compound & system & functional & remark & energy splitting of the two highest occupied bands at K [meV] & interlayer electrostatic potential difference (top minus bottom, averaged over each layer's atoms) [mV] \\
\hline
3R-stacked bilayer MoSe$_2$ (AbA BcB) & ε$_{biaxial}$ = +4%, registry given bottom first, anions in caps & HSE06 on r2SCAN+rVV10 geometries & not checked against measurements & 66 & -59.5 \\
3R-stacked bilayer WSe$_2$ (AbA BcB) & P$_⊥$ = 4 GPa, sites bottom → top, anions uppercase & rev-vdW-DF2 with spin-orbit coupling & not checked against measurements & 122 & -94.1 \\
a parallel bilayer of H-MoTe2 in AbA BcB stacking & at +2% biaxial strain, sites lettered from the bottom, anions in capitals & rev-vdW-DF2 with spin-orbit coupling & not checked against measurements & 82 & -66.0 \\
3R-stacked bilayer MoS$_2$ (AbA BcB) & ε$_{biaxial}$ = +4%, registry given bottom first, anions in caps & HSE06 on r2SCAN+rVV10 geometries & not checked against measurements & 65 & -60.4 \\